Simulation summary

Q: What does SCAN give for NbMoSe2Te2 (P-6m2)?
A: The D(E) averaged from about 0.4 eV below to about 0.4 eV above EF is 0.617 states/eV per atom.

Q: What does HSE06 hybrid DFT give for the Rh_Ir defect in Ir2CoGa4 (R-3m) (1 out of 8)?
A: The D(E) averaged from about 0.4 eV below to about 0.4 eV above EF is 0.388 states/eV per atom.

Q: What does AM05 give for the Mn_Cr defect (next to 5 Cr and 7 Rh) in Cr3Rh4 (C2/m) (16.7% Mn doping) (remark: doubtful)?
A: The D(E) averaged from about 0.4 eV below to about 0.4 eV above EF is 1.204 states/eV per atom, the near-EF spin polarization is -2.09 %, the total spin magnetic moment of the cell is 0.931 μ_B and the largest atomic spin magnetic moment is 2.114 μ_B.

Q: What does mBEEF give for the Sn_Al defect (site 2 of 3) in La2Au3GaAl4 (P-4m2) (25% Sn doping)?
A: The D(E) averaged from about 0.4 eV below to about 0.4 eV above EF is 0.347 states/eV per atom.

Q: What does r2SCAN meta-GGA give for ScZrZn2 (P4/mmm)?
A: The D(E) averaged from about 0.4 eV below to about 0.4 eV above EF is 0.737 states/eV per atom.

Task: estimate the HSE06 hybrid DFT result for the V_Ir× defect (next to 7 Hf and 4 Ir) in Hf6Ir5Rh (P-1) (24 atoms/cell).
Answer: D(E) averaged from about 0.4 eV below to about 0.4 eV above EF 0.360 states/eV per atom

Q: What does DFT (PBEsol) give for a neutral Te-on-Pd antisite (6-fold site) in MgPd7As2Te2 (I4/mmm) (24-atom cell)?
A: The D(E) averaged from about 0.4 eV below to about 0.4 eV above EF is 0.390 states/eV per atom.

Q: What does HSEsol give for vanadium replacing Ti in delta′-dititanium nitride (I41/amd) (12.5% V doping)?
A: The D(E) averaged from about 0.4 eV below to about 0.4 eV above EF is 0.339 states/eV per atom.

Q: What does HSE06 hybrid DFT give for the V_Ag× defect (site 2 of 2) in LaAu10Ag2 (P-1) (26 atoms/cell)?
A: The D(E) averaged from about 0.4 eV below to about 0.4 eV above EF is 0.237 states/eV per atom.

Task: estimate the DFT (PBEsol) result for SnPbGe3Si (Cm).
Answer: D(E) averaged from about 0.4 eV below to about 0.4 eV above EF 0.102 states/eV per atom and mixing energy relative to SnGe4Si and SnPb4Si in the Cm structure 48.55 meV atom⁻¹

Q: What does BEEF-vdW give for CaPd6In6 (C2/m)?
A: The D(E) averaged from about 0.4 eV below to about 0.4 eV above EF is 0.473 states/eV per atom.

Task: estimate the DFT (PBEsol) result for the P_Te defect in La3Te2S (P-3m1) (1 out of 8).
Answer: D(E) averaged from about 0.4 eV below to about 0.4 eV above EF 0.592 states/eV per atom

Q: What does r2SCAN meta-GGA give for Fe12PtPd3 (Im-3m)?
A: The D(E) averaged from about 0.4 eV below to about 0.4 eV above EF is 0.876 states/eV per atom, the near-EF spin polarization is -73.14 % and the largest atomic spin magnetic moment is 3.083 μ_B.

Task: estimate the HSEsol result for the Ge_Pd× defect (5-fold site) in La2Pd3Ge5 (C2/c) (40 atoms/cell).
Answer: D(E) averaged from about 0.4 eV below to about 0.4 eV above EF 0.266 states/eV per atom

Task: estimate the HISS result for Nb2Pd9Zn (P4/mmm) (remark: doubtful: the average over energy may be far from the value at the Fermi level itself, and can even change the other way).
Answer: D(E) averaged from about 0.4 eV below to about 0.4 eV above EF 0.339 states/eV per atom

Task: estimate the r2SCAN meta-GGA result for Pd substituting for Cr in CrIr3 (Pm-3m) (1 in 8).
Answer: D(E) averaged from about 0.4 eV below to about 0.4 eV above EF 0.784 states/eV per atom, near-EF spin polarization 19.67 %, total spin magnetic moment of the cell 8.642 μ_B and largest atomic spin magnetic moment 2.437 μ_B

Q: What does DFT (PBEsol) give for the Zr_Zn× defect (next to 4 Al, 4 Zn and 4 Zr) in Zr2Zn3Al3 (Pmmm) (32 atoms/cell)?
A: The D(E) averaged from about 0.4 eV below to about 0.4 eV above EF is 0.381 states/eV per atom.

Q: What does DFT-LDA give for the Au_Ni defect in Pd3NiGa4 (R3) (1 out of 4)?
A: The D(E) averaged from about 0.4 eV below to about 0.4 eV above EF is 0.271 states/eV per atom.

Q: What does DFT (PBEsol) give for CoCrAs2 (Pmn21)?
A: The D(E) averaged from about 0.4 eV below to about 0.4 eV above EF is 0.643 states/eV per atom, the near-EF spin polarization is -31.41 % and the largest atomic spin magnetic moment is 1.897 μ_B.

Task: estimate the DFT-LDA result for the Se_S defect (site 4 of 4) in Sc5S7 (C2/m) (1 out of 21).
Answer: D(E) averaged from about 0.4 eV below to about 0.4 eV above EF 0.275 states/eV per atom

Q: What does HSE06 hybrid DFT give for Ti9Sc2Al25 (C2) (widely separated impurity pair)?
A: The D(E) averaged from about 0.4 eV below to about 0.4 eV above EF is 0.417 states/eV per atom.

Q: What does DFT-LDA give for the N_i× defect in Sr2TiTaO6 (Fm-3m) (30 atoms/cell)?
A: The D(E) averaged from about 0.4 eV below to about 0.4 eV above EF is 0.303 states/eV per atom.

Task: estimate the r2SCAN meta-GGA result for Sr3Fe2SnO9 (P-3m1).
Answer: D(E) averaged from about 0.4 eV below to about 0.4 eV above EF 0.087 states/eV per atom, near-EF spin polarization 79.52 %, Hill-averaged shear modulus GH 96.86 GPa, VRH-averaged elastic modulus E 243.8 GPa, elastic stiffness constant C11 301.7 GPa and elastic stiffness constant C12 104.9 GPa

Task: estimate the optB88-vdW result for the Cd_Al defect (next to 6 Al, 2 Pt and 6 Rh) in Rh5PtAl6 (C2/m) (1 out of 18).
Answer: D(E) averaged from about 0.4 eV below to about 0.4 eV above EF 0.340 states/eV per atom

Q: What does DFT-LDA give for the Sb_Si defect in IrNiSi (F-43m) (1 out of 8)?
A: The D(E) averaged from about 0.4 eV below to about 0.4 eV above EF is 0.406 states/eV per atom.

Task: estimate the r2SCAN meta-GGA result for the V_Hf× defect in Hf2PdH2 (I4/mmm) (25 atoms/cell).
Answer: D(E) averaged from about 0.4 eV below to about 0.4 eV above EF 0.491 states/eV per atom

Q: What does r2SCAN+D3(BJ) give for the Li_Sn defect (site 1 of 7) in CdSn7O8 (P4mm) (1 out of 14)?
A: The D(E) averaged from about 0.4 eV below to about 0.4 eV above EF is 0.137 states/eV per atom.

Task: estimate the HSE03 result for the La_W defect in alpha-tungsten (3.12% La doping).
Answer: D(E) averaged from about 0.4 eV below to about 0.4 eV above EF 0.380 states/eV per atom

Q: What does DFT-LDA give for MoCo3 (I4/mmm)?
A: The D(E) averaged from about 0.4 eV below to about 0.4 eV above EF is 1.245 states/eV per atom, the near-EF spin polarization is -14.35 % and the largest atomic spin magnetic moment is 0.822 μ_B.

Task: estimate the DFT-LDA result for WFe3Si2 (P4/mmm).
Answer: D(E) averaged from about 0.4 eV below to about 0.4 eV above EF 0.614 states/eV per atom

Task: estimate the r2SCAN+SOC result for ZrTiTa3Si4 (P21).
Answer: D(E) averaged from about 0.4 eV below to about 0.4 eV above EF 0.371 states/eV per atom

Task: estimate the HSE06 hybrid DFT result for W substituting for Hf in MgHfZrZn (P4mm) (1 in 8) (remark: doubtful: the cell isn't fully relaxed).
Answer: D(E) averaged from about 0.4 eV below to about 0.4 eV above EF 0.535 states/eV per atom